Calculated properties

Task: estimate the DFT (r2SCAN) result for PdAuRe2N4 in Pm.
Answer: net moment 0.0 μB per atom